Simulation summary

## clean (110) surface of tungsten, reaction C7H18NSi* → CH2* + C6H16NSi* at a full inhibitor layer of (diethylamino)trimethylsilane (bound by SiMe3(NEt2) → SiC7H18N* + ½ H2; 2.0 per nm²), 1.48 nm² surface unit cell
r²SCAN+rVV10 results
net Bader charge of the reacting W atom at the TS: 0.24 e
net Bader charge of the reacting Si atom at the TS: 2.63 e
net Bader charge of the reacting C atom at the TS: -1.18 e
net Bader charge of the reacting N atom at the TS: -1.44 e